Computed values

* Ru7IrB16 (Imm2): a learned potential, harmonic, on a structure that the potential relaxed and DFT didn't lowest zone-center optical phonon frequency (MLIP, imaginary shown as negative) 106 cm-1, maximum phonon frequency at Γ from a machine-learned interatomic potential (no NAC) 823 cm-1, lowest vibrational wavenumber among modes that double the unit cell (machine-learned force field, negative when imaginary) 77 cm-1, frequency of the most unstable phonon mode with a machine-learned interatomic potential (negative, or 0 if all modes are stable) 0 cm-1, highest phonon frequency from a machine-learned interatomic potential 829 cm-1, first moment of the normalised phonon DOS from a machine-learned potential 471 cm-1
* Ba10Sr6La4Cu5O10N10 (Immm): GGA-PBEsol net magnetization 0.00 μB per atom
* BeAl2SnN4 (Pmn2_1): HSEsol net magnetization 0.00 μB per atom
* YHfSb (P4/nmm): r²SCAN bulk elastic modulus 91 GPa
* Co3Ge2Sb (P6/mmm): r²SCAN net magnetization 0.00 μB per atom
* gamma-Ca2SiO4 (100): r²SCAN surface energy 1.08 J m⁻²
* MnSi2(P2O7)3 (P2_1/c): r2SCAN+U (remark: the magnetic order is undecided) net magnetization 0.10 μB per atom
* Pd2InSe (Fm-3m): r²SCAN calculated E_gap 0.00 eV
* ZnMoN2 (P63/mmc): HSE calculated E_gap 0.97 eV
* V6Si7As5 (Cmm2): r²SCAN volume per atom 14.1 Å^3/atom
* Ba3Ta6Si4O26 (P-62m): BEEF-vdW, with faces that a learned potential relaxed and DFT didn't formation energy of a 5 nm nanoparticle from MLIP-relaxed slabs (no DFT relaxation) -2.822 eV atom⁻¹
* La5Nd3O12 (P3m1): HSE mass density 6.85 g cm⁻³, energy above the convex hull of competing phases 24 meV/atom
* BaHf4N6 (Cmmm): HSE calculated smallest direct band-gap energy Eg,dir 2.24 eV, calculated Eg^SOC 2.19 eV
* KCr6Te8 (P-3): r²SCAN net magnetization 1.40 μB per atom
* perovskite PrGaO3 (112): r²SCAN (remark: 4f levels left out) ionization energy 6.56 eV
* HfNiGe (Pnma): r2SCAN+rVV10 mass density 11.47 g cm⁻³, cohesive energy Ec 6.03 eV atom⁻¹, DOS(EF) 0.113 per eV per atom
* Ag2PbMgS4 (100) (I-4): r²SCAN surface energy 0.32 J m⁻²
* BiCu15MgZn8Ge7S32 (P-4): r²SCAN G-modulus 30 GPa, tensile modulus 80 GPa
* YTaBe2Si2 (P-3m1): r²SCAN volume per atom 14.8 Å^3/atom
* Si2BP (I-42d): HSE calculated smallest direct band-gap energy Eg,dir 0.95 eV
* Li2Bi4Te (R-3m): r2SCAN+D4 net magnetization 0.00 μB per atom
* MgCo2O4 (100) (Fd-3m), on: cation: r2SCAN+U H2O adsorption energy at a metal or metalloid cation site -0.95 eV, NH3 adsorption energy at a metal or metalloid cation site -1.22 eV, cation-site adsorption energy of H2O relative to that of NH3 0.28 eV
* AgIn3Sb2Te2 (P-4m2): HSE06+D3 calculated smallest direct band-gap energy Eg,dir 0.61 eV, calculated Eg^SOC 0.38 eV, mass density 6.00 g cm⁻³, energy above the convex hull of competing phases 20 meV/atom
* Bi2Fe4O9 (Pbam): r2SCAN+U mass density 6.35 g cm⁻³, energy above the convex hull of competing phases 0 meV/atom; vs lab value: density 6.51 g/cm³ (orthorhombic, ceramic)
* ZrAl3-type Pd3Tl (116) (I4/mmm): r²SCAN vacuum work function 4.59 eV
* Ga2AlP3 (Cmc2_1): r²SCAN bulk elastic modulus 88 GPa
* HfTa2B2C2 (P-6m2): r²SCAN formation energy from the elements -0.82 eV atom⁻¹
* Co8Ge (001) (Pmmn): RPBE RPBE adsorption energy of H -0.32 eV
* Ti(CO3)2 (P-3): r²SCAN volume per atom 11.0 Å^3/atom
* La6O8(O2) (C2/m): r²SCAN net magnetization 0.00 μB per atom
* Hf3As3Te (I-43m), (100) surface: r²SCAN (remark: on (100), next to Hf) energy barrier for dissociating gaseous CO2 on the surface (r²SCAN) 0.44 eV, ΔE‡_diss(CO2*, r²SCAN) 0.77 eV, ETS(CO2 dissociation, r²SCAN) 0.44 eV, r2SCAN energy of CO2 fragments coadsorbed on neighboring sites -0.13 eV
* CsSn7Se12S2 (P-3): r2SCAN+rVV10 G-modulus 8 GPa, tensile modulus 21 GPa